{"compound": "La2TcO4", "space_group": "I4/mmm", "system": "element: O", "method": "r²SCAN+rVV10", "average O binding energy at interstitial sites [eV atom⁻¹]": 2.34, "relative volume change on filling with oxygen [%]": 14.9, "ΔE vs. competing phases (O-filled host) [meV atom⁻¹]": 40}